Simulation summary

crystal  space group  method  result
LaInCu2O4  P-3m1  mBEEF  mean electron mass 0.49 electron masses
Ba3PtO4  I4/mmm  HSE06  theoretical band gap 3.05 eV
LaYGaGe  Amm2  SCAN  volume 25.2 Å³ per atom
TeAsF  P3m1  HSE06+D3  density 5.745 g/cm³; mean distance to the nearest neighbour 2.506 Å; lattice constant a 3.770 Å; lattice constant c 5.200 Å; mean distance from the F site to its 3 nearest neighbours 2.410 Å